Computed values

Q: What does DFT-r2SCAN give for ordered W$_{0.5}$Mo$_{0.5}$IrRu$_{2}$ (Amm2, no. 38)?
A: The bulk modulus is 345 GPa.

Task: estimate the DFT-PBEsol result for Ca$_{2}$LaNbO$_{6}$ (C2/m, no. 12).
Answer: mean electron effective mass 0.87 electron masses

Q: What does r2SCAN0 give for RhSeSO$_{8}$ (Cm, no. 8)?
A: The largest spin moment on one atom is 0.560 μB.

Task: estimate the BLYP result for Ca$_{4}$BiSe$_{2}$Cl (I4/mmm, no. 139).
Answer: volume 29.8 Å³ per atom